At the scalar-relativistic r2SCAN level, a two-atom system of uncharged In and Ba in free space (lowest-lying state found, unrestricted orbitals) shows a ⟨S²⟩ at 2.4 Å of 3.76, a ⟨S²⟩ at 2.6 Å of 3.76 and a ⟨S²⟩ at 2.8 Å of 3.76.
At the ωB97X-D3(BJ) level, gaseous SiHMeCl2 (name: dichloro(methyl)silane) shows a distance from the silicon centre to a ligand hydrogen atom of 1.473 angstrom, an internuclear separation R(Si–C) of 1.847 angstrom, a distance from the silicon centre to a ligand chlorine atom of 2.047 angstrom, a θ(C–Si–Cl) of 110 deg, a θ(C–Si–H) of 114 deg and a ∠Cl–Si–Cl of 108 deg.
At the rev-vdW-DF2//r2SCAN+rVV10 level, the reaction O-H* + Hf(NMe2)4 → O-Hf(NMe2)3* + HNMe2 (Hf(NMe2)4 = tetrakis(dimethylamido)hafnium) at a full inhibitor layer of bis(dimethylamino)dimethylsilane (bound by SiMe2(NMe2)2 + H* → SiC4H12N* + C2H7N; 2.1 per nm²), less one molecule per cell, on amorphous SiO2 with 4.1 OH per nm² (1.45 nm² cell) (remark: not checked against measurements; one patch of a glass that a learned potential made; the reference layer relaxed to a lower form; the slab has a lower form) shows a reaction energy from the separated reactants to the adsorbed products of -1.64 eV and a reaction energy between isolated reactants and isolated products of -1.12 eV.
According to transition-state theory on ωB97M(2)//PBE0-D3(BJ), the gas-phase reaction Ge(NEtMe)4 + HF → GeF(NEtMe)3 + HNEtMe (remark: not checked against measurements; the reactants first form a complex; the barrier from the reactants' complex may be much higher) has a log10(k′/s⁻¹), with k′ the pseudo-first-order rate constant at 100 Pa co-reactant and 200 °C of 2.6, a log10(k′/s⁻¹), with k′ the pseudo-first-order rate constant at 100 Pa co-reactant and 300 °C of 2.6 and a log10(k′/s⁻¹), with k′ the pseudo-first-order rate constant at 100 Pa co-reactant and 400 °C of 2.6.
At the harmonic transition-state theory on r2SCAN+rVV10//rev-vdW-DF2 level, the surface step MoCl₅* + Si* ⟶ MoCl₄* + SiCl* on tetragonal MoSi₂(112) terminated by Si (remark: the same calculation in rev-vdW-DF2 missed its lab check on barriers; the surface itself rearranges; a lower path, on which other bonds change too, may exist; further bonds break past the saddle) shows a log10 of the forward rate coefficient in s⁻¹ per surface site at 200 °C, for unit coverages of the reactants of 5.5, a log10 of the forward rate coefficient in s⁻¹ per surface site at 300 °C, for unit coverages of the reactants of 6.8, a log10 of the forward rate coefficient in s⁻¹ per surface site at 400 °C, for unit coverages of the reactants of 7.8 and a log10 of the reverse reaction rate per site in s⁻¹ at unit coverages and 300 °C of 5.2.
At the r2SCAN+rVV10 level, a Pca2_1 Hf₀.₅Zr₀.₅O₂ (110) slab in vacuum (8 cation layers) (Ps along c, interleaved Hf and Zr atomic layers, double-sided H₂O adsorption, 2 per side per 37 Å² cell) (remark: this method missed its lab check) shows a surface energy γ (mean of both faces, relative to the crystal and free H2O at 0 K) of 0.21 J m-2 and a reaction energy per H₂O taken up by the bare film (negative if exothermic) of -2.013 eV.
At the ωB97M-V//ωB97X-D3(BJ) level, the reaction Mo(CO)₆⁺(g) → Mo(CO)₅(g) + CO⁺(g) (remark: not checked against measurements; far from the other functionals) shows a dissociation energy at 0 K of 7.82 eV.
According to rev-vdW-DF2, MoBr₄* → MoBr₃* + Br* on Mo(110) precovered with 5.3 I/nm² (in-plane cell area 1.12 nm²) (remark: this method missed its lab check on clean surfaces' barriers; the barrier may be too high, as the path starts above the reactants' lowest state; the layer rearranges into a higher form than its reference, and a lower one may exist; the barrier may be too low, as DFT didn't follow the whole path; the clean surface's value is doubtful) has a TS energy shift, covered minus clean surface, gas-referenced of 4.43 eV.
At the LAK on r2SCAN geometries level, an O atom (bonded to 3 In and 1 Zn; 2.53 Å from the defect) at an O vacancy holding one H (charge +1; as H on metal; the missing O was bonded to 2 In and 2 Zn; nearest metals In at 2.0 Å, Zn at 2.2 Å, In at 2.2 Å, Zn at 2.3 Å and Ga at 3.4 Å) in a-InGaZnO₄ at a low density of 5.24 g/cm³ (remark: such values missed their lab check; a learned potential made the glass) shows a C_Q(¹⁷O) of 2.05 MHz.
According to LDA on r2SCAN+rVV10 geometries, a Pca2_1 ZrO₂ (111) slab in vacuum (5 cation layers) (P ∥ c, 1×2 cell, 1 O²⁻ moved (P− face → P+ face) per 92 Å²) (remark: not checked against measurements) has a surface energy γ (mean of both faces) of 1.46 J m-2, an excess energy over the monoclinic bulk crystal (space group P21/c) of 457.0 meV per cation, an E_rel of the parent crystal (reference: bulk monoclinic P21/c) of 40.1 meV per cation, an energy change relative to the bare film per pair of surface charges added (negative = favorable) of -0.848 eV and a vacuum-level shift on going from the negatively to the positively polarised face of 0.25 eV.
According to r2SCAN+rVV10, perovskite SrTiO3 with 1 Mg for Sr in 4 formula units (stress-free, space group Pm, pseudocubic axes a ≤ b ≤ c) (remark: not checked against measurements; the cell is polar, so this may be a frozen ferroelectric's response; omits the quantum motion that keeps real SrTiO3 non-polar; includes local shifts around the defects) has an ionic polarization P_ion (nominal charges) of 44.1 μC cm⁻².
At the r2SCAN ΔSCF on r2SCAN+rVV10 geometries level, an N atom (bonded to 2 C, and to Ga of the surface) of intact adsorbed pyridine on bare GaAs (110) substrate (coverage 0.74 × 10¹⁴ cm⁻²) (remark: its lab check passed, but had no case like this; less sure, as electrons probably drifted into a level that the hole pulls down) shows a N 1s core-level binding energy (CLBE, from the surface's pre-adsorption vacuum level, aligned to one measured peak) of 404.81 eV.
At the HSE06 level, single hydrogen atom at an oxygen vacancy site in amorphous In-Ga-Zn oxide, cation ratio In:Ga:Zn = 1:1:2 (site-averaged, EF at the CBM, relative to ½O₂ and ½H₂) (remark: a learned potential made the glass; not checked against measurements) shows a formation energy in charge state +1 of 3.20 eV.
At the rev-vdW-DF2 level, splitting of chemisorbed CH₃NH into adsorbed CH₂NH and a hydrogen adatom on Si-terminated TaSi₂(10-12) shows a carbon-hydrogen distance in the activated complex (bond being broken) of 1.74 angstrom, a ν‡ (magnitude of the imaginary frequency, fixed slab) of 783 cm-1, a net Bader charge on the adsorbate in the activated complex of -0.92 e and a ZPE(TS) − ZPE(reactant state) of -0.18 eV.
At the r2SCAN level, hafnium on the gallium site with added hydrogen near the interface of a-HfO₂ on a-InGaZnO₄ (2.9 angstroms inside the InGaZnO₄ (amorphous) from interface 1) (remark: one site in one model; not checked against measurements) shows a passivation reaction energy referenced to H₂ molecules, with the Fermi level at mid-gap of amorphous InGaZnO₄ (negative = exothermic) of -1.34 eV.
At the r2SCAN+rVV10//rev-vdW-DF2 level, the reaction CH2CHCH* → CHCHCH* + H* on Al/Co-terminated CoAl(110) (remark: the same calculation in rev-vdW-DF2 missed its lab check; the slab's lower magnetic state isn't used) shows an Ea from the adsorbed reactant of 0.32 eV.